- Ge$_{3}$Pd$_{2}$SiTi$_{4}$ in Amm2, No. 38: optB88-vdW (remark: doubtful: it includes the strain energy of another functional's geometry) energy relative to the composition-weighted average of Ti$_{2}$PdSi$_{2}$ and Ti$_{2}$PdGe$_{2}$ in their P4/mbm forms 2.747 meV atom⁻¹
- GePd$_{2}$Si$_{3}$Ti$_{4}$ in Amm2, No. 38: optB88-vdW (remark: doubtful: it includes the strain energy of another functional's geometry) energy relative to the composition-weighted average of Ti$_{2}$PdSi$_{2}$ and Ti$_{2}$PdGe$_{2}$ in their P4/mbm forms 3.334 meV atom⁻¹